First-principles data

r²SCAN predicts that Pd4Au4Bi [I4/mmm] has an unsigned quadrupole coupling constant (QCC) of Au of 118 MHz and a frequency of the uppermost Au NQR line of 59.2 MHz.
r²SCAN predicts that Ti2AuZn [Pmmm] has an unsigned quadrupole coupling constant (QCC) of Au of 225 MHz and a frequency of the uppermost Au NQR line of 115 MHz.
r²SCAN gives CaHfTiPt2 [I-4m2] an unsigned quadrupole coupling constant (QCC) of Hf of 1821 MHz and a frequency of the uppermost Hf NQR line of 390 MHz.
r²SCAN predicts that Li₂ScTiS₄ [P2/m] has an unsigned quadrupole coupling constant (QCC) of Ti of 31.4 MHz and a frequency of the uppermost Ti NQR line of 6.68 MHz.
r²SCAN predicts that Sc₃RuIr₂Ge₃ [Amm2] has an unsigned quadrupole coupling constant (QCC) of Ir of 323 MHz and a frequency of the uppermost Ir NQR line of 165 MHz.
r²SCAN predicts that TiIrZn2 [Pmmn] has an unsigned quadrupole coupling constant (QCC) of Ir of 103 MHz and a frequency of the uppermost Ir NQR line of 54.4 MHz.
r²SCAN predicts that Sr₂Mg₆Au₃ [P6̄2m] has an unsigned quadrupole coupling constant (QCC) of Au of 116 MHz and a frequency of the uppermost Au NQR line of 59.5 MHz.
r²SCAN gives LaAuGa₅ [P4/mmm] an unsigned quadrupole coupling constant (QCC) of Au of 23.0 MHz and a frequency of the uppermost Au NQR line of 11.5 MHz.
r²SCAN gives La₂Pt₃Au₄ [Fmmm] an unsigned quadrupole coupling constant (QCC) of Au of 296 MHz and a frequency of the uppermost Au NQR line of 164 MHz.
r²SCAN predicts that LaAuZn2 [Cmcm] has an unsigned quadrupole coupling constant (QCC) of Au of 334 MHz and a frequency of the uppermost Au NQR line of 171 MHz.
r²SCAN gives CaIr₃Si₇ [R3̄c] an unsigned quadrupole coupling constant (QCC) of Ir of 104 MHz and a frequency of the uppermost Ir NQR line of 59.3 MHz.
r²SCAN predicts that SrIrAl6 [P4/mmm] has an unsigned quadrupole coupling constant (QCC) of Ir of 170 MHz and a frequency of the uppermost Ir NQR line of 84.8 MHz.